Cu4S3Br(230) surface (Pmn2_1, no. 31) by r²SCAN → γ_surf 0.38 J m-2